Ce-doped monoclinic Hf0.25Zr0.75O2 (P21/c) with 6.25% of cation sites substituted, cell and ions relaxed to zero stress, single Zr23Hf7Ce2O64 SQS cell by r2SCAN+rVV10 (remark: not checked against measurements) → ΔE vs. Pca2_1 -22.3 meV per formula unit
non-crystalline In-Zn oxide of metal composition In:Zn = 1:1, O atom (of a hydroxyl; neighbours In at 2.15 Å (which has 6 O), In at 2.18 Å (6 O), In at 2.54 Å (6 O); H at 0.993 Å; 0.99 Å from the defect) at interstitial H (charge +1; as a hydroxyl; nearest metals In at 2.6 Å, Zn at 2.6 Å, In at 2.7 Å, In at 2.9 Å and In at 3.0 Å), 1 eV broadening applied, energy calibrant: measured ZnO peak by r2SCAN with a full core hole (remark: such values missed their lab check; a learned potential made the glass; includes a lasting rearrangement of the glass) → O K-edge absorption onset at a cross section of 0.25 Mb 533.16 eV, intensity-weighted mean energy of the O K-edge absorption (528–548 eV) 539.68 eV, energy of the 1st of 3 peaks in the oxygen K-edge X-ray absorption spectrum 534.5 eV, O K-edge NEXAFS peak energy (2nd peak out of 3) 537.3 eV, photon energy at the 3rd of 3 O K-edge absorption maxima 539.7 eV
amorphous InGaZnO4 (a-InGaZnO4), Zn atom (bonded to 5 O; 3.78 Å from the defect) at an O vacancy (charge +2; the missing O was bonded to 3 In and 1 Ga; nearest metals Ga at 2.2 Å, In at 2.2 Å, In at 2.3 Å, In at 2.6 Å and Ga at 3.4 Å) by r2SCAN (remark: not checked against measurements; a learned potential made the glass; without the cell's charged background, about 0.2 eV higher per unit of positive charge; with the core hole its sign may differ) → initial-state Zn 1s core-level shift (CLS) from the mean Zn binding energy in the defect-free film 0.60 eV, initial-state ΔBE(Zn 1s) vs. the same atom without the defect 0.43 eV
(0001)-oriented SiC (4H polytype) with one hydrogen atom bonded to each uppermost silicon atom, band of the rock of CH3 bonded to Si (the highest in wavenumber of 3 such; 3 modes per cell) at the reacting site after the step Si-H* + SiMe3(NMe2) → Si-SiMe3* + HNMe2, cell area 1.0 nm² by r2SCAN+rVV10 (remark: not checked against measurements; the product may have lower forms) → IIR per cell (E ⊥ surface) 50 km/mol
otherwise H-terminated Ge(001)-(2×1), reaction SiH2Cl2(g) → SiH2Cl* + Cl* (dissociative adsorption; SiH2Cl goes to the Ge atom and Cl to the Si atom) at the two atoms of one dimer (bare Ge and bare Si), 2.56 nm² surface cell by RPBE//r2SCAN+rVV10 (remark: r2SCAN+rVV10 missed its lab check on barriers; a barrierless path may exist) → activation energy from the adsorbed state 0.22 eV, TS energy vs. separated reactants 0.34 eV, reverse activation energy 1.54 eV, overall kinetic barrier (largest cumulative energy climb between any state and a later one) 0.34 eV
2-atom copper cluster adsorbed on the (2×1)-reconstructed Si(100) surface passivated by one OH and one H per dimer, with all OH aligned on one side of the row, unreacted adsorbed state by PBEsol (remark: the same calculation in r2SCAN+rVV10 missed its lab check; an atom lies within the surface) → energy of the heaped or upright form less the flat-lying form 0.14 eV
wurtzite CoO(0001) with 5.7 bridging OH per nm² (a model of cobalt's native oxide), reaction HfCl4 → HfCl3* + Cl* at a full inhibitor layer of butanethiol (bound by BuSH + OH* → C4H9S* + H2O; 5.7 per nm²), 1.40 nm² cell, gas at 10 Pa by transition-state theory on rev-vdW-DF2//r2SCAN+rVV10 (remark: not checked against measurements; a structure isn't fully relaxed; from a constrained structure, not a true saddle; this method nearly closes the oxide's gap; with estimated vibrations) → log10[k(250 °C)/s⁻¹] for the adsorbed precursor state reacting -19.5
amorphous 2:1:2 indium-gallium-zinc oxide, O atom (neighbours In at 2.13 Å (which has 5 O), In at 2.20 Å (6 O), In at 2.22 Å (5 O), In at 2.52 Å (6 O); 2.34 Å from the defect) at an O vacancy (charge +2; the missing O was bonded to 3 In and 1 Zn; nearest metals In at 2.1 Å, Zn at 2.1 Å, In at 2.3 Å, In at 2.7 Å and In at 3.3 Å) by r2SCAN (remark: not checked against measurements; a learned potential made the glass; without the cell's charged background, about 0.2 eV higher per unit of positive charge; with the core hole its sign may differ) → initial-state O 1s core-level shift (CLS) from the mean O binding energy in the defect-free film -0.17 eV, initial-state ΔBE(O 1s) vs. the same atom without the defect 0.58 eV
a-SiO2 slab with 4.1 surface OH per nm², (1-ethyl-1,4-cyclohexadiene)(ethylbenzene)ruthenium adsorbed on a full inhibitor layer of (dimethylamino)trimethylsilane (bound by SiMe3(NMe2) + H* → SiC3H9* + C2H7N; 2.8 per nm²), less one molecule per cell,, 1.45 nm² supercell by transition-state theory on HSE06-D3(BJ)//r2SCAN+rVV10 (remark: not checked against measurements; one patch of a glass that a learned potential made; the slab has a lower form; with estimated vibrations) → activation energy of non-dissociative desorption at 250 °C (Arrhenius) 0.83 eV, log10[k_des,mol (s⁻¹)] at 150 °C 9.2, log10[k_des,mol (s⁻¹)] at 250 °C 11.1, log10[k_des,mol (s⁻¹)] at 350 °C 12.4
tetragonal (P42/nmc) HfO2 with Y on 6.25% of the cation sites and compensating vacancies on 1.56% of the O sites, clamped to the polar phase's (001) plane at -1% biaxial strain, in its own lowest orientation, one quasi-random Hf30Y2O63 cell by LDA (remark: not checked against measurements) → ε∞ (mean) 5.15
W at the Σ3(111)[1-10] coherent twin boundary in fcc Cu, replacing Cu, 3.01 solute atoms per nm² by PBEsol + Landauer transport (remark: the same calculation in r2SCAN missed its lab check on pure metals' clean boundaries; the solute hardly binds there; the solute's site lies off the boundary plane; may not be converged) → increase in resistance-area product over the clean boundary 0.953 fΩ m², area-specific resistance 0.980 fΩ m², mean electron reflectance 52.2 %, Landauer G/A 0.5329 ×10¹⁵ S/m²
germanium (space group #194), 1/3[-12-10](10-10) slip, cut through the narrow interlayer gap, 1.15 Å wide by PBEsol on r2SCAN geometries (remark: not checked against measurements) → unstable SFE with both in-plane and out-of-plane relaxation 1691 mJ/m²
CC(C)NH2(ads) → CCNH2(ads) + C(ads) on Co(0001) by optB88-vdW//rev-vdW-DF2 (remark: not checked against measurements) → ΔE_rxn (species adsorbed separately) 0.35 eV
non-crystalline Ga-Zn oxide of metal composition Ga:Zn = 5:1, O atom (bonded to 2 Ga and 1 Zn at 1.79 to 2.05 Å), defect-free, melt-quenched sample 2 by r2SCAN (remark: such values missed their lab check; a learned potential made the glass) → ¹⁷O QCC (C_Q) 5.30 MHz, EFG asymmetry parameter η 0.60
bare cubic TaN(100), distorted, surface Ta atom (bonded to H and 5 N; 0.5 Å below the adsorbate-free surface's top heavy atom) beside reacted HCl (split into Cl (on Ta) and H (on Ta)), coverage 0.65 per nm² by RPBE ΔSCF on r2SCAN+rVV10 geometries (remark: its lab check passed, but had no case like this; the thin slab distorts; the surface is metastable, as it has a lower form; the slab is probably too thin, so it may be 0.4 eV off; its calibration, in a metal, may not carry over; other products may be lower) → EB(Ta 4f7/2) (EF = 0, calibrated to one experimental line) 23.59 eV
amorphous Ga2O3 (a-Ga2O3), O atom (bonded to 4 Ga; 3.82 Å from the defect) at interstitial H (charge -1; as a hydroxyl; nearest metals Ga at 2.3 Å, Ga at 2.5 Å, Ga at 2.6 Å, Ga at 2.9 Å and Ga at 3.2 Å) by HSE06 on r2SCAN geometries (remark: such values missed their lab check; a learned potential made the glass; metals trap two of the electrons, and in HSE06 such forms are almost never as stable as charge +1; includes a lasting rearrangement of the glass) → ¹⁷O QCC (C_Q) 2.76 MHz